HSE06 on r²SCAN geometries predicts that an O atom (bonded to 3 In; 3.52 Å from the defect) at interstitial H (charge -1; as H on metal; nearest metals In at 1.9 Å, In at 1.9 Å, Ga at 2.3 Å, In at 3.2 Å and Ga at 3.3 Å) in amorphous In-Ga oxide (In:Ga = 2:1) (remark: such values missed their lab check; a learned potential made the glass; usually not the lowest form at this charge) has an oxygen-17 quadrupolar coupling C_Q of 5.56 MHz. HSE06 on r²SCAN geometries gives an O atom (bonded to 2 Ga and 1 Zn; 3.65 Å from the defect) at an O vacancy holding one H (charge +1; as H on metal; the missing O was bonded to 2 Ga and 1 Zn; nearest metals Ga at 1.9 Å, Zn at 2.0 Å, Ga at 2.5 Å, Ga at 2.5 Å and Zn at 3.5 Å) in amorphous gallium-zinc oxide (2:1 Ga:Zn) (remark: such values missed their lab check; a learned potential made the glass; includes a lasting rearrangement of the glass) an oxygen-17 quadrupolar coupling C_Q of 5.57 MHz. r2SCAN meta-GGA predicts that an O atom (bonded to 1 In, 1 Ga and 1 Zn at 1.83 to 2.09 Å) in amorphous 1:1:4 indium-gallium-zinc oxide (pristine, quenched model 6) (remark: such values missed their lab check; a learned potential made the glass) has an oxygen-17 quadrupolar coupling C_Q of 5.44 MHz and an asymmetry parameter η of the electric field gradient tensor of 0.43. r2SCAN meta-GGA gives an O atom (bonded to 1 In, 1 Ga and 2 Zn at 1.85 to 2.30 Å) in amorphous 2:1:3 indium-gallium-zinc oxide (pristine, quenched model 7) (remark: such values missed their lab check; a learned potential made the glass) an oxygen-17 quadrupolar coupling C_Q of 1.83 MHz and an asymmetry parameter η of the electric field gradient tensor of 0.56. LAK on r²SCAN geometries gives an O atom (bonded to 1 Ga and 3 Zn; 2.73 Å from the defect) at an O vacancy holding one H (charge +1; as H on metal; the missing O was bonded to 1 Ga and 2 Zn; nearest metals Zn at 1.8 Å, Ga at 1.8 Å, Ga at 2.8 Å, Zn at 2.9 Å and Zn at 3.4 Å) in amorphous 1:3:6 indium-gallium-zinc oxide (remark: such values missed their lab check; a learned potential made the glass; the sign means little, as η is near 1) an oxygen-17 quadrupolar coupling C_Q of 2.09 MHz. HSE06 on r²SCAN geometries gives an O atom (bonded to 2 In, 1 Ga and 1 Zn; 2.80 Å from the defect) at an O vacancy (charge 0; the missing O was bonded to 1 In, 1 Ga and 1 Zn; nearest metals Zn at 1.5 Å, Ga at 1.7 Å, In at 2.5 Å, In at 3.1 Å and Ga at 3.4 Å) in amorphous In-Ga-Zn oxide (In:Ga:Zn = 3:2:1) (remark: such values missed their lab check; a learned potential made the glass) an oxygen-17 quadrupolar coupling C_Q of 1.45 MHz. LAK on r²SCAN geometries gives an O atom (neighbours Zn at 1.94 Å (which has 5 O), Ga at 1.96 Å (3 O), Zn at 2.02 Å (4 O), Zn at 2.13 Å (4 O); 2.02 Å from the defect) at an O vacancy holding one H (charge -1; as H on metal; the missing O was bonded to 1 Ga and 2 Zn; nearest metals Zn at 1.3 Å, Zn at 2.0 Å, Ga at 2.7 Å, Ga at 3.2 Å and Ga at 3.4 Å) in amorphous gallium-zinc oxide (1:2 Ga:Zn) (remark: such values missed their lab check; a learned potential made the glass; metals trap two of the electrons, and in HSE06 such forms are almost never as stable as charge +1) an oxygen-17 quadrupolar coupling C_Q of 1.46 MHz and an asymmetry parameter η of the electric field gradient tensor of 0.30. r2SCAN meta-GGA predicts that an O atom (bonded to 1 In, 1 Ga and 1 Zn; to 2 In, 1 Ga and 1 Zn without the defect; 3.84 Å from the defect) at interstitial H (charge +1; as a hydroxyl; nearest metals In at 2.6 Å, Zn at 2.7 Å, In at 2.8 Å, In at 2.8 Å and Ga at 2.9 Å) in amorphous 5:1:6 indium-gallium-zinc oxide (remark: such values missed their lab check; a learned potential made the glass) has an oxygen-17 quadrupolar coupling C_Q of 3.91 MHz and an asymmetry parameter η of the electric field gradient tensor of 0.43. HSE06 on r²SCAN geometries gives an O atom (bonded to 4 Zn at 1.93 to 2.05 Å) in amorphous Ga-Zn oxide (Ga:Zn = 1:5) (defect-free, quenched sample 5) (remark: such values missed their lab check; a learned potential made the glass) an oxygen-17 quadrupolar coupling C_Q of 2.93 MHz. HSE06 on r²SCAN geometries gives an O atom (bonded to 1 In and 2 Zn; 3.18 Å from the defect) at an O vacancy (charge +2; the missing O was bonded to 1 In and 2 Ga; nearest metals Ga at 1.8 Å, In at 2.4 Å, Ga at 2.7 Å, Ga at 3.2 Å and In at 3.6 Å) in amorphous 1:1:2 indium-gallium-zinc oxide (remark: such values missed their lab check; a learned potential made the glass) an oxygen-17 quadrupolar coupling C_Q of -4.07 MHz. LAK on r²SCAN geometries predicts that an O atom (bonded to 4 Zn; 3.79 Å from the defect) at interstitial H (charge +1; as a hydroxyl; nearest metals Zn at 2.3 Å, Zn at 2.4 Å, Zn at 2.8 Å, Zn at 2.8 Å and Zn at 2.8 Å) in amorphous indium-zinc oxide (1:5 In:Zn) (remark: such values missed their lab check; a learned potential made the glass) has an oxygen-17 quadrupolar coupling C_Q of 1.81 MHz. r2SCAN meta-GGA predicts that an O atom (bonded to 2 In and 2 Zn; to 2 In, 1 Ga and 1 Zn without the defect; 2.41 Å from the defect) at interstitial H (charge +1; as a hydroxyl; nearest metals Zn at 2.5 Å, In at 2.6 Å, Zn at 2.7 Å, Ga at 2.9 Å and Zn at 2.9 Å) in amorphous 2:1:1 indium-gallium-zinc oxide (remark: such values missed their lab check; a learned potential made the glass; includes a lasting rearrangement of the glass) has an oxygen-17 quadrupolar coupling C_Q of -0.60 MHz and an asymmetry parameter η of the electric field gradient tensor of 0.61. HSE06 on r²SCAN geometries predicts that an O atom (bonded to 2 In and 1 Ga; 2.83 Å from the defect) at an O vacancy with one H 4.3 Å away (charge -1; as H on metal; the missing O was bonded to 1 In and 2 Ga; the metals nearest to the vacant site are Ga at 1.6 Å, Ga at 1.7 Å, In at 1.8 Å, Ga at 2.7 Å and Ga at 4.2 Å) in amorphous indium-gallium oxide (1:1 In:Ga) (remark: such values missed their lab check; a learned potential made the glass; metals trap two of the electrons, and in HSE06 such forms are almost never as stable as charge +1) has an oxygen-17 quadrupolar coupling C_Q of 4.64 MHz. r2SCAN meta-GGA predicts that an O atom (bonded to 3 In at 2.07 to 2.15 Å) in amorphous In-Ga-Zn oxide (In:Ga:Zn = 3:1:1) (defect-free, quenched sample 6) (remark: such values missed their lab check; a learned potential made the glass) has an oxygen-17 quadrupolar coupling C_Q of 5.43 MHz and an asymmetry parameter η of the electric field gradient tensor of 0.50. LAK on r²SCAN geometries predicts that an O atom (bonded to 2 In and 1 Zn; to 2 In and 2 Zn without the defect; 3.11 Å from the defect) at an O vacancy (charge +2; the missing O was bonded to 3 In; nearest metals In at 2.3 Å, In at 2.3 Å, In at 2.4 Å, Zn at 3.1 Å and In at 3.6 Å) in amorphous indium-zinc oxide (2:1 In:Zn) (remark: such values missed their lab check; a learned potential made the glass) has an oxygen-17 quadrupolar coupling C_Q of 3.45 MHz. HSE06 on r²SCAN geometries predicts that an O atom (bonded to 3 In; 3.38 Å from the defect) at an O vacancy (charge 0; the missing O was bonded to 3 In and 1 Ga; nearest metals In at 1.8 Å, In at 2.0 Å, Ga at 2.1 Å, In at 2.7 Å and Ga at 3.7 Å) in amorphous indium-gallium oxide (3:1 In:Ga) (remark: such values missed their lab check; a learned potential made the glass; it may ionize in a larger cell) has an oxygen-17 quadrupolar coupling C_Q of 4.76 MHz.